First-principles data

When a neutral Mo vacancy (next to 6 C) in CrMoCN (P-3m1) (32-atom cell) is calculated with r²SCAN, the average displacement of first-nearest-neighbor atoms away from the defect site is -0.010 Å and the maximum change in position of a host atom is 0.015 Å.
When a neutral Mo-on-Ir antisite in WMoRu4Ir2 (Amm2) (32-atom cell) is calculated with r²SCAN, the average displacement of first-nearest-neighbor atoms away from the defect site is 0.009 Å and the maximum change in position of a host atom is 0.040 Å.
When a neutral Ca-on-Au antisite in Ca₃Mg₂Au₃ (P3̄1m, No. 162) (48-atom supercell) is calculated with r²SCAN, the average displacement of first-nearest-neighbor atoms away from the defect site is 0.153 Å and the maximum change in position of a host atom is 0.470 Å.
We ran r²SCAN on the neutral Ir vacancy in BaIr₂Ga₉ (P6/mmm, No. 191) (24-atom supercell) (remark: doubtful: the result may have an error that comes from the set-up or the analysis) and found that its average displacement of first-nearest-neighbor atoms away from the defect site is -0.221 Å.